Computed values

formula & case & theory & shortest Si–O bond length (central atom to ligand) [angstrom] & longest Si–O distance from the central atom to a ligand [angstrom] & narrowest O–Si–O angle [°] & widest angle at silicon between two Si–O bonds [°] \\
\hline
gaseous Si(OMe)3(acac)⁺ & doublet, cation of: (acetylacetonato)trimethoxysilane & ωB97X-D3(BJ) & 1.617 & 1.950 & 83 & 177 \\